| Compound | Symmetry | Case | Method | Result |
|---|---|---|---|---|
| hexagonal ErNiAl | P-62m | - | DFT-r2SCAN | volume 17.4 Å³/atom |
| orthorhombic ordered MgSe$_{0.75}$S$_{0.25}$ | Cmmm | - | the study of doping limits (r2SCAN+rVV10, against HSE06's band edges) | p-type doping limit above the valence-band top -0.06 eV; n-type doping limit below the conduction-band bottom -0.25 eV; higher doping limit -0.06 eV |
| rhombohedral BaLu$_{2}$Te$_{4}$ | R-3m | - | r2SCAN+rVV10 | energy of formation -1.62 eV/atom |
| tetragonal AcNiC$_{2}$(110) slab | P4/nmm | alternative slab cut, spin polarization off | DFT-r2SCAN | surface energy 0.67 J/m2 |
| CoCu3Al4 | P4/mmm | - | DFT-r2SCAN | volume 12.5 Å³/atom |
| hexagonal Hg$_{3}$Al$_{2}$C(0001) slab | P6$_{3}$/mmc | - | DFT-r2SCAN | surface energy 0.60 J/m2 |
| orthorhombic Sr$_{3}$B$_{3}$N$_{4}$SCl | Cmc2$_{1}$ | - | r2SCAN+rVV10 | energy of formation -1.59 eV/atom |
| cubic ThPdSn(110) slab | F-43m | - | DFT-r2SCAN | surface energy 1.43 J/m2 |
| cubic Nb$_{3}$Al$_{2}$C(211) slab | P4$_{1}$32 | - | r2SCAN+rVV10 | surface energy 2.79 J/m2 |
| orthorhombic lanthanum scandate | Pnma | - | a learned potential, on slabs that it relaxed and DFT didn't | mean surface energy of the equilibrium shape, from slabs that a learned potential relaxed and DFT didn't 1.52 J/m²; share of the equilibrium shape on its main form of face, from slabs that a learned potential relaxed and DFT didn't 58 %; flatness of the equilibrium shape, from slabs that a learned potential relaxed and DFT didn't 1.02; elongation of the equilibrium shape, from slabs that a learned potential relaxed and DFT didn't 1.02; sphericity of the equilibrium shape, from slabs that a learned potential relaxed and DFT didn't 0.93 |
| tetragonal CaThTe$_{2}$ | P4/mmm | - | r2SCAN+rVV10 | density 6.99 g/cm³; energy above competing phases 128 meV/atom; cohesive energy 4.87 eV/atom; states at Fermi level 0.61 per eV per atom |
| tetragonal AgMg$_{2}$AlTe$_{4}$ | I-42m | neutral Te vacancy (VTe), Te-rich growth conditions | r2SCAN+rVV10 | defect formation energy 3.09 eV |